When an O atom (bonded to 2 In and 1 Ga; 3.54 Å from the defect) at an O vacancy (charge 0; the missing O was bonded to 3 In and 1 Ga; nearest metals In at 2.0 Å, In at 2.1 Å, In at 2.1 Å, Ga at 2.3 Å and Ga at 4.0 Å) in amorphous In-Ga-O with In:Ga = 2:1 is calculated with r²SCAN (remark: not checked against measurements; a learned potential made the glass; it may ionize in a larger cell; with the core hole its sign may differ), the initial-state O 1s binding energy relative to the average for oxygen in the defect-free film is -0.39 eV and the initial-state chemical shift of the O 1s XPS binding energy from the same atom's defect-free value is -0.01 eV.
When an O atom (bonded to 3 Ga; 2.37 Å from the defect) at an O vacancy holding two H (charge +2; as one H on metal and a hydroxyl; the missing O was bonded to 1 In, 1 Ga and 2 Zn; nearest metals Zn at 1.9 Å, Zn at 2.0 Å, Ga at 2.2 Å, In at 2.4 Å and Ga at 3.5 Å) in amorphous oxide with a metal composition of In:Ga:Zn = 1:4:1 is calculated with r²SCAN (remark: not checked against measurements; a learned potential made the glass; the structure isn't a minimum in HSE06; without the cell's charged background, about 0.2 eV higher per unit of positive charge; with the core hole its sign may differ), the initial-state O 1s binding energy relative to the average for oxygen in the defect-free film is 0.33 eV and the initial-state chemical shift of the O 1s XPS binding energy from the same atom's defect-free value is -0.01 eV.